Within optB88-vdW//rev-vdW-DF2, the reaction Ru(C6H6)(chd)(g) + 2 SiHCl3(g) → RuSi(s) + 2 C6H6(g) + SiCl4(g) + H2(g) + 2 HCl(g) (chd: 1,3-cyclohexadiene) (remark: this method missed its lab check, putting depositions too far uphill) is found to have an electronic energy change of the reaction, ΔE of -0.59 eV, a Gibbs free energy change at 200 °C for gaseous reactants and products each at 1 bar of -2.66 eV, a Gibbs free energy change at 300 °C for gaseous reactants and products each at 1 bar of -3.04 eV and a Gibbs free energy change at 400 °C for gaseous reactants and products each at 1 bar of -3.41 eV.
wz-GaN with a cation-site Y concentration of 41.7% (stress-free, one quasi-random Ga28Y20N48 cell) was studied in HSE06 hybrid DFT (remark: not checked against measurements), where its static k value perpendicular to the c-axis at fixed strain equals 11.70 and its ε_zz (static, z ∥ c) at constant strain equals 14.81.
Within PBE0-D3(BJ), the gas-phase reaction MgMe2 + H2O → MgMe(OH) + CH4 is found to have a transition-state imaginary wavenumber (magnitude) of 914 cm-1, an interatomic distance between oxygen and hydrogen in the transition state, for the bond that breaks of 1.143 Å, an interatomic distance between magnesium and carbon in the transition state, for the bond that breaks of 2.234 Å, a r‡(C···H), forming of 1.541 Å and a r‡(Mg···O), forming of 1.971 Å.
Within HSE06-D3(BJ)//r2SCAN+rVV10, the reaction Ni(acac)2* → Ni(acac)2(g) at the added Ni atom (originally bonded to 4 Cl) on NiCl2(10-14) with an extra NiCl2 formula unit (1.44 nm² cell) (remark: not checked against measurements; another spin state is close in energy) is found to have a ΔE_des of the etch product of 1.91 eV.
Within transition-state theory on optB88-vdW//r2SCAN+rVV10, the reaction O-[C3H9Si]* + MoCl5 → O-MoCl4* + [C3H9Si]Cl at a full inhibitor layer of (dimethylamino)trimethylsilane (bound by SiMe3(NMe2) + H* → SiC3H9* + C2H7N; 2.5 per nm²) on OH-terminated amorphous HfO2 (6.7 OH nm⁻²) (1.19 nm² cell, gas at 10 Pa) (remark: not checked against measurements; an unconfirmed saddle; one patch of a glass that a learned potential made; other bonds change too; with estimated vibrations) is found to have a log10 of the site-normalized net reaction rate in s⁻¹ at 250 °C, with competing channels neglected of -8.7, a log10 of the site-normalized net reaction rate in s⁻¹ at 400 °C, with competing channels neglected of -7.2 and a log10 of the site-normalized net reaction rate in s⁻¹ at 550 °C, with competing channels neglected of -6.3.
An O atom (bonded to 3 In at 1.99 to 2.15 Å) in InGaZnO4 quenched into the amorphous state at 3 K ps⁻¹ (defect-free, quenched sample 8) was studied in HSE06 on r2SCAN geometries (remark: such values missed their lab check; a learned potential made the glass), where its ¹⁷O quadrupole coupling C_Q (eQV_zz/h) equals 5.01 MHz.
Within r2SCAN meta-GGA, potassium copper telluride (K2Cu5Te5) [Cmcm] (r2SCAN structure, axes a < b < c) (remark: without dispersion, so weakly bound layers or chains may lie too far apart) is found to have a Sharvin conductance per unit area through the (001) plane of 0.0573 ×10¹⁵ S/m², a Sharvin conductance per unit area through the (100) plane of 0.277 ×10¹⁵ S/m², a Sharvin conductance per unit area through the (010) plane of 0.0180 ×10¹⁵ S/m², a Sharvin conductance per unit area through the (110) plane of 0.269 ×10¹⁵ S/m², a Sharvin conductance per unit area through the (101) plane of 0.272 ×10¹⁵ S/m² and a Sharvin conductance per unit area through the (011) plane of 0.0404 ×10¹⁵ S/m².
the Ba-Ag-Sn compound BaAg2Sn2 [I4/mmm] (r2SCAN structure) was studied in r2SCAN with spin–orbit coupling, where its average carrier speed at the Fermi level equals 8.81 ×10⁵ m/s.
An O–Al defect pair (O_C–Al_C) in carbon [Fd-3m] (in its lowest form at each charge) was studied in HSE06 hybrid DFT, where its (+1/0) CTL above the VBM equals 1.06 eV, its pressure coefficient of ε(+1/0) − E_V equals 7 meV/GPa and its pressure coefficient of the (+1/0) transition level relative to the conduction band, as depth below the CBM equals -1 meV/GPa.
gaseous ScBr2(NH2)⁺ (doublet, cation of: amidodibromoscandium) was studied in ωB97X-D3(BJ), where its Hirshfeld charge on Sc equals 0.83 e, its lowest Hirshfeld (stockholder) charge at any one bromine centre equals -0.08 e, its highest q_Hirshfeld among the Br atoms equals -0.05 e, its Hirshfeld charge of the amido ligand equals 0.30 e, its Hirshfeld N_α − N_β for the Sc atom equals 0.00 and its min. Hirshfeld spin on one Br atom equals 0.01.
Within PBEsol ΔSCF on r2SCAN+rVV10 geometries, a C atom (in C7H6O; bonded to 3 C) of reacted benzaldehyde (inserted into a surface Si-Si bond) on Si(100)-(2×1), with one Cl on each dimer atom (coverage 0.85 per nm²) (remark: not checked against measurements; other products may be lower) is found to have a core-level C 1s binding-energy shift (relative to C bonded to 3 C in gaseous benzaldehyde) of -1.18 eV.
Ir(111) with adsorbed IrF6 was studied in r2SCAN+rVV10//rev-vdW-DF2 (remark: the same calculation in rev-vdW-DF2 missed its lab check on binding energies), where its ΔG of adsorption at 200 °C and a pressure of 10 Pa, harmonic adsorbate model equals -1.69 eV, its ΔG of adsorption at 300 °C and a pressure of 10 Pa, harmonic adsorbate model equals -1.45 eV and its ΔG of adsorption at 400 °C and a pressure of 10 Pa, harmonic adsorbate model equals -1.21 eV.
CH3N(C)CH3(ads) → CH3N(C)CH2(ads) + H(ads) on the Ru(0001) surface was studied in RPBE//rev-vdW-DF2, where its barrier height from the adsorbed reactant to the transition state equals 1.02 eV.
the gas-phase dissociative electron attachment e⁻ + BCl2(NSi2H6) → BCl(NSi2H6)⁻ (rearranged) + Cl was studied in PBE0-D3(BJ)//ωB97X-D3(BJ) (remark: not checked against measurements), where its thermodynamic threshold (T = 0 K) equals 2.46 eV.
Within RPBE, carbon interstitial at the 40.5° asymmetric Σ23 grain boundary (5 -14 3)/(-5 -13 6) in body-centered cubic molybdenum (site ranked 8 of 82 from the most stable by a learned potential, 0.66 solute atoms per nm²) (remark: not checked against measurements) is found to have an E_seg relative to the most stable site in bulk Mo (negative if bound) of -1.86 eV.
The antiphase domain boundary on (110) in boron nitride [F-43m] (after sliding sideways from the ideal structure, under 3% tensile strain along the plane's normal, counting the work against that constant stress, repeated every 30 Å) was studied in TASK on r2SCAN geometries (remark: not checked against measurements), where its theoretical bandgap narrowing equals 1.398 eV, its valence band edge shift with respect to the perfect crystal equals 1.251 eV and its conduction band minimum relative to that of the pristine bulk equals -0.148 eV.